Simulation summary

compound; system; functional; result
the gas-phase reaction Ru(EtCp)(dmpd) + Si(NH2)4 → Ru(EtCp)(NH2) + Si(NH2)3(CH(C(CH2)(CH3))2); "second reactant: a molecular model of an amino group; surface modeled: silicon nitride; dmpd: 2,4-dimethylpentadienyl"; ωB97X-D3(BJ); "Ru–C interatomic distance for the bond that reacts in the first reactant 2.13 Å; BO_Mayer(Ru–C) of the reacting bond in reactant 1 2.96; Hirshfeld charge q_Ru in reactant 1 0.34 e; r(Si-N) for the reacting bond of reactant 2 1.72 Å; Mayer bond order of the second reactant's reacting silicon–nitrogen bond 1.18; silicon partial charge in reactant 2 (Hirshfeld scheme) 0.46 e"
gas-phase protolysis Ru(MeCp)2 + HCl → Ru(MeCp)Cl + MeCpH; MeCpH: 1-methylcyclopentadiene; ωB97X-D3(BJ); "Ru–C interatomic distance for the bond that reacts in the first reactant 2.16 Å; BO_Mayer(Ru–C) of the reacting bond in reactant 1 2.42; Hirshfeld charge q_Ru in reactant 1 0.30 e; r(H-Cl) for the reacting bond of reactant 2 1.28 Å; Mayer bond order of the second reactant's reacting hydrogen–chlorine bond 0.99"